DFT results

compound & symmetry & functional & remark & result \\
\hline
monoclinic Ba$_{8}$CuN$_{2}$ & C2/m & r2SCAN+rVV10 & - & Bader partial charge averaged over Ba sites 0.64 e; Bader partial charge averaged over Cu sites -1.34 e; Bader partial charge averaged over N sites -1.87 e \\
YIr3P & I4mm & DFT-r2SCAN & - & CIE L* 78; redness (a*) 4; CIE 1976 b* coordinate 1; metric chroma C*$_{ab}$ 4 \\
trigonal PbS$_{6}$TaU & P$\bar{3}$1c & r2SCAN+rVV10 & - & formation energy -1.13 eV per atom \\
trigonal Ba$_{3}$N$_{6}$P$_{2}$Sr & P$\bar{3}$m1 & DFT-r2SCAN & elastically unstable & density ρ 4.61 g/cc \\
monoclinic C$_{6}$H$_{2}$Br$_{2}$ClF & P2$_{1}$/c & DFT-HSE06 & - & computed energy band gap 4.67 eV \\
tetragonal AlCuLaPt$_{2}$ & I$\bar{4}$m2 & DFT-r2SCAN & - & width of the hyperbolic frequency range 0.00 eV; mean imaginary dielectric constant ε₂ due to interband transitions at wavelengths of 800 to 2500 nm 42 \\
orthorhombic CoNiO$_{9}$P$_{2}$Zn & Pnma & DFT-HSE06 & - & computed energy band gap 1.54 eV \\
tetragonal Cu$_{5}$Ga$_{2}$Zn & P4/mmm & DFT-r2SCAN & - & reflectivity (450 nm) 55 %; reflectivity (550 nm) 48 %; reflectivity (633 nm) 42 %; reflectivity (650 nm) 59 % \\
tetragonal RhSiTa$_{4}$ & P4/mcc & DFT-r2SCAN & - & Bader partial charge averaged over Ta sites 0.75 e; Bader partial charge averaged over Rh sites -1.59 e; Bader partial charge averaged over Si sites -1.40 e \\
C22H20N4O6 & P-1 & r2SCAN+rVV10 & - & electron DOS effective mass 2.8 mₑ; 300 K effective density of conduction-band states N$_{C}$ 1.2e+20 cm^-3; energy separation between the two lowest conduction bands 1.14 eV; effective hole mass 39 mₑ; hole DOS mass m$_{dh}$ 16 mₑ; VB effective density of states at room temperature 1.6e+21 cm^-3 \\
triclinic CaFe$_{4}$O$_{16}$P$_{4}$ & P1 & r2SCAN+U shifted to the HSE06 gap & - & index of refraction at 40° to the a-axis for a wavelength of 589 nm 1.65; refractive index at 589 nm in a direction 38° from the b axis 1.68; n at 589 nm along the indicatrix axis 43° from the crystallographic c axis 1.69 \\
monoclinic Cs$_{2}$Li$_{3}$NaSb$_{2}$ & Pm & r2SCAN+rVV10 & - & energy above the ground-state hull 22 meV per atom; cohesive energy E$_{c}$ 2.29 eV per atom; density ρ 3.49 g/cc; formation energy with SOC -0.648 eV per atom \\
orthorhombic Bi$_{2}$Pd$_{3}$Pt & Immm & DFT-r2SCAN & - & electronic density of states at the Fermi level N(E$_{F}$) 0.59 per eV per atom \\
tetragonal Fe$_{4}$Ge$_{2}$Sc & P4$_{2}$/mnm & DFT-r2SCAN & - & Bader partial charge averaged over Sc sites 1.58 e; Bader partial charge averaged over Fe sites 0.06 e; Bader partial charge averaged over Ge sites -0.91 e \\
MnNi2Ga2 & P-3m1 & DFT-r2SCAN & - & C$_{abs}$/V of a small sphere in water (400–700 nm) 17 μm²/μm³; C$_{abs}$/V of a small sphere in water (700–1350 nm) 7.3 μm²/μm³ \\
Ca2CuZn & P4/mmm & DFT-r2SCAN & - & C$_{abs}$/V of a small sphere in water (400–700 nm) 38 μm²/μm³; C$_{abs}$/V of a small sphere in water (700–1350 nm) 5.1 μm²/μm³ \\